crystal & space group & case & theory & remark & Sc-rich equilibrium activation enthalpy of diffusion via V_Sc, with its most stable site as the zero of energy [eV] & Al-rich equilibrium activation enthalpy of diffusion via V_Sc, with its most stable site as the zero of energy [eV] \\
\hline
cubic ScAl intermetallic & Pm-3m & Be impurity, chemical potentials bounded by the elemental phases or spontaneous vacancy formation, competing compounds not considered & optB86b-vdW on r2SCAN geometries & the same calculation in r2SCAN missed its lab check; may not be converged with the cell's size; this route is in doubt & 4.34 & 1.55 \\